According to LAK on r2SCAN geometries, an O atom (bonded to 1 In, 1 Ga and 1 Zn; 3.62 Å from the defect) at interstitial H (charge -1; as a hydroxyl; nearest metals Ga at 2.4 Å, In at 2.6 Å, Zn at 2.9 Å, Ga at 3.1 Å and Ga at 3.3 Å) in non-crystalline In–Ga–Zn oxide with [In]:[Ga]:[Zn] = 1:1:2 (remark: such values missed their lab check; a learned potential made the glass; metals trap two of the electrons, and in HSE06 such forms are almost never as stable as charge +1; includes a lasting rearrangement of the glass) has a quadrupole coupling C_Q of ¹⁷O of 3.92 MHz.
According to r2SCAN meta-GGA, an O atom (bonded to 2 In and 1 Ga; to 3 In and 1 Ga without the defect; 2.26 Å from the defect) at an O vacancy (charge 0; the missing O was bonded to 3 In and 1 Ga; nearest metals Ga at 1.5 Å, In at 1.8 Å, In at 2.4 Å, In at 3.3 Å and Ga at 3.3 Å) in a-InGaO (In:Ga = 3:1) (remark: such values missed their lab check; a learned potential made the glass) has a quadrupole coupling C_Q of ¹⁷O of 4.74 MHz and a field-gradient asymmetry η of 0.49.
At the LAK on r2SCAN geometries level, an O atom (bonded to 2 In and 1 Ga; 2.99 Å from the defect) at an O vacancy holding one H (charge +1; as H on metal; the missing O was bonded to 2 In and 1 Zn; nearest metals Zn at 1.9 Å, In at 2.1 Å, In at 2.3 Å, Ga at 3.2 Å and Ga at 3.3 Å) in InGaZnO₄ (amorphous, quench rate = 270 K/ps) (remark: such values missed their lab check; a learned potential made the glass) shows a quadrupole coupling C_Q of ¹⁷O of 4.91 MHz.
According to r2SCAN meta-GGA, an O atom (bonded to 3 Ga and 1 Zn; 3.72 Å from the defect) at interstitial H (charge -1; as a hydroxyl; nearest metals Zn at 2.6 Å, Zn at 2.6 Å, Zn at 2.6 Å, Zn at 2.7 Å and Zn at 2.7 Å) in a-GaZnO (Ga:Zn = 2:1) (remark: such values missed their lab check; a learned potential made the glass; metals trap two of the electrons, and in HSE06 such forms are almost never as stable as charge +1; includes a lasting rearrangement of the glass) has a quadrupole coupling C_Q of ¹⁷O of -1.83 MHz and a field-gradient asymmetry η of 0.56.
At the LAK on r2SCAN geometries level, an O atom (bonded to 1 In, 1 Ga and 2 Zn; 2.65 Å from the defect) at interstitial H (charge -1; as a hydroxyl; nearest metals Ga at 2.4 Å, Zn at 2.7 Å, Ga at 2.8 Å, Zn at 2.8 Å and Zn at 3.0 Å) in non-crystalline In–Ga–Zn oxide with [In]:[Ga]:[Zn] = 3:1:1 (remark: such values missed their lab check; a learned potential made the glass; it may ionize in a larger cell; metals trap two of the electrons, and in HSE06 such forms are almost never as stable as charge +1; includes a lasting rearrangement of the glass) shows a quadrupole coupling C_Q of ¹⁷O of 2.73 MHz.
According to LAK on r2SCAN geometries, an O atom (bonded to 3 In; 2.82 Å from the defect) at an O vacancy holding one H (charge +1; as H on metal; the missing O was bonded to 3 In and 1 Ga; nearest metals In at 2.1 Å, Ga at 2.2 Å, In at 2.3 Å, In at 2.7 Å and Zn at 3.0 Å) in non-crystalline In–Ga–Zn oxide with [In]:[Ga]:[Zn] = 4:1:1 (remark: such values missed their lab check; a learned potential made the glass; the sign means little, as η is near 1) has a quadrupole coupling C_Q of ¹⁷O of -3.07 MHz.
According to r2SCAN meta-GGA, an O atom (bonded to 1 In and 2 Ga; 3.23 Å from the defect) at an O vacancy holding one H (charge -1; as H on metal; the missing O was bonded to 1 In and 2 Ga; nearest metals Ga at 1.5 Å, Ga at 1.7 Å, In at 2.7 Å, Zn at 3.1 Å and In at 3.5 Å) in non-crystalline In–Ga–Zn oxide with [In]:[Ga]:[Zn] = 1:3:2 (remark: such values missed their lab check; a learned potential made the glass; metals trap two of the electrons, and in HSE06 such forms are almost never as stable as charge +1) has a quadrupole coupling C_Q of ¹⁷O of 6.08 MHz and a field-gradient asymmetry η of 0.24.
At the HSE06 on r2SCAN geometries level, an O atom (bonded to 3 In and 1 Ga; 2.80 Å from the defect) at an O vacancy holding one H (charge +1; as H on metal; the missing O was bonded to 2 In, 1 Ga and 1 Zn; nearest metals In at 2.0 Å, In at 2.2 Å, Ga at 2.3 Å, Zn at 2.9 Å and Ga at 3.3 Å) in amorphous In-Ga-Zn oxide (In:Ga:Zn = 3:1:2) (remark: such values missed their lab check; a learned potential made the glass) shows a quadrupole coupling C_Q of ¹⁷O of -2.75 MHz.